{"compound": "free pair of neutral magnesium and lead atoms", "system": "lowest electronic state found, relative to the separate atoms", "method": "scalar-relativistic PBE0", "remark": "not checked against measurements; lacks spin-orbit coupling, which matters here", "V(r = 1 Å) [eV]": 130.0, "V(r = 1.1 Å) [eV]": 84.37, "V(r = 1.2 Å) [eV]": 55.97, "V(r = 1.3 Å) [eV]": 37.79, "V(r = 1.4 Å) [eV]": 25.92, "V(r = 1.5 Å) [eV]": 17.95}
{"compound": "free pair of neutral strontium and cesium atoms", "system": "lowest electronic state found, relative to the separate atoms", "method": "scalar-relativistic PBE0", "remark": "not checked against measurements", "V(r = 1.4 Å) [eV]": 71.13, "V(r = 1.5 Å) [eV]": 51.92, "V(r = 1.6 Å) [eV]": 37.80, "V(r = 1.8 Å) [eV]": 20.61, "V(r = 2 Å) [eV]": 11.54, "V(r = 2.2 Å) [eV]": 6.653}
{"compound": "an isolated pair of neutral Xe and Os atoms", "system": "lowest electronic state found, relative to the separate atoms", "method": "scalar-relativistic r2SCAN", "remark": "not checked against measurements", "V(r = 0.9 Å) [eV]": 515.6, "V(r = 1 Å) [eV]": 328.6, "V(r = 1.1 Å) [eV]": 212.6}
{"compound": "an isolated pair of neutral Te and Ba atoms", "system": "lowest electronic state found, relative to the separate atoms", "method": "scalar-relativistic ωB97M-V", "remark": "not checked against measurements", "V(r = 2.4 Å) [eV]": -1.112, "V(r = 2.6 Å) [eV]": -2.619}
{"compound": "an isolated pair of neutral Re and Au atoms", "system": "lowest electronic state found, relative to the separate atoms", "method": "scalar-relativistic MP2", "remark": "not checked against measurements; lacks spin-orbit coupling, which matters here; less sure, as one determinant describes the pair poorly", "V(r = 1.8 Å) [eV]": 7.725}
{"compound": "an isolated pair of neutral H and Mo atoms", "system": "lowest electronic state found, relative to the separate atoms", "method": "scalar-relativistic PBE0", "remark": "not checked against measurements", "V(r = 0.25 Å) [eV]": 557.3, "V(r = 0.3 Å) [eV]": 386.5, "V(r = 0.35 Å) [eV]": 278.1, "V(r = 0.4 Å) [eV]": 203.5, "V(r = 0.45 Å) [eV]": 150.3, "V(r = 0.5 Å) [eV]": 111.8}
{"compound": "an isolated pair of neutral Mo and Au atoms", "system": "lowest electronic state found, relative to the separate atoms", "method": "scalar-relativistic ωB97M-V", "remark": "not checked against measurements", "V(r = 0.35 Å) [eV]": 11052.3, "V(r = 0.4 Å) [eV]": 7594.8, "V(r = 0.45 Å) [eV]": 5291.6, "V(r = 0.5 Å) [eV]": 3761.6, "V(r = 0.6 Å) [eV]": 2051.4, "V(r = 0.7 Å) [eV]": 1191.1}
{"compound": "an isolated pair of neutral Pd and Ag atoms", "system": "lowest electronic state found, relative to the separate atoms", "method": "scalar-relativistic ωB97M-V", "remark": "not checked against measurements", "V(r = 2.4 Å) [eV]": -0.775}
{"compound": "free pair of neutral sodium and lutetium atoms", "system": "lowest electronic state found, relative to the separate atoms", "method": "scalar-relativistic Hartree-Fock", "remark": "not checked against measurements", "V(r = 0.6 Å) [eV]": 621.1, "V(r = 0.7 Å) [eV]": 355.5, "V(r = 0.8 Å) [eV]": 215.9, "V(r = 0.9 Å) [eV]": 139.0, "V(r = 1 Å) [eV]": 93.35, "V(r = 1.1 Å) [eV]": 63.70}
{"compound": "free pair of neutral carbon and chromium atoms", "system": "lowest electronic state found, relative to the separate atoms", "method": "scalar-relativistic LDA", "remark": "not checked against measurements", "V(r = 0.8 Å) [eV]": 51.98, "V(r = 0.9 Å) [eV]": 26.49, "V(r = 1 Å) [eV]": 12.41, "V(r = 1.1 Å) [eV]": 4.404, "V(r = 1.2 Å) [eV]": -0.246, "V(r = 1.3 Å) [eV]": -2.888}
{"compound": "an isolated pair of neutral H and Te atoms", "system": "lowest electronic state found, relative to the separate atoms", "method": "scalar-relativistic MP2", "remark": "not checked against measurements", "V(r = 0.6 Å) [eV]": 72.97, "V(r = 0.7 Å) [eV]": 44.59, "V(r = 0.8 Å) [eV]": 27.06, "V(r = 0.9 Å) [eV]": 15.77, "V(r = 1 Å) [eV]": 8.459, "V(r = 1.1 Å) [eV]": 3.761}
{"compound": "free pair of neutral germanium and thallium atoms", "system": "lowest electronic state found, relative to the separate atoms", "method": "scalar-relativistic LDA", "remark": "not checked against measurements; lacks spin-orbit coupling, which matters here", "V(r = 1.8 Å) [eV]": 3.627, "V(r = 2 Å) [eV]": -0.018, "V(r = 2.2 Å) [eV]": -1.685, "V(r = 2.4 Å) [eV]": -2.465}
{"compound": "free pair of neutral sulfur and antimony atoms", "system": "lowest electronic state found, relative to the separate atoms", "method": "scalar-relativistic Hartree-Fock", "remark": "not checked against measurements", "V(r = 0.25 Å) [eV]": 8613.1, "V(r = 0.3 Å) [eV]": 5759.4, "V(r = 0.35 Å) [eV]": 3954.9, "V(r = 0.4 Å) [eV]": 2777.7, "V(r = 0.45 Å) [eV]": 2014.1, "V(r = 0.5 Å) [eV]": 1503.7}
{"compound": "free pair of neutral nickel and zinc atoms", "system": "lowest electronic state found, relative to the separate atoms", "method": "scalar-relativistic ωB97M-V", "remark": "not checked against measurements", "V(r = 0.6 Å) [eV]": 692.6, "V(r = 0.7 Å) [eV]": 411.9, "V(r = 0.8 Å) [eV]": 248.8, "V(r = 0.9 Å) [eV]": 149.7, "V(r = 1 Å) [eV]": 91.73, "V(r = 1.1 Å) [eV]": 57.08}
{"compound": "an isolated pair of neutral K and Sn atoms", "system": "lowest electronic state found, relative to the separate atoms", "method": "scalar-relativistic Hartree-Fock", "remark": "not checked against measurements", "V(r = 2 Å) [eV]": 6.052, "V(r = 2.2 Å) [eV]": 3.147, "V(r = 2.4 Å) [eV]": 1.289, "V(r = 2.6 Å) [eV]": 0.154, "V(r = 2.8 Å) [eV]": -0.498}
{"compound": "an isolated pair of neutral Mo and Os atoms", "system": "lowest electronic state found, relative to the separate atoms", "method": "scalar-relativistic ωB97M-V", "remark": "not checked against measurements", "V(r = 0.35 Å) [eV]": 10659.2, "V(r = 0.4 Å) [eV]": 7308.6, "V(r = 0.45 Å) [eV]": 5097.7, "V(r = 0.5 Å) [eV]": 3596.3, "V(r = 0.6 Å) [eV]": 1923.5, "V(r = 0.7 Å) [eV]": 1103.0}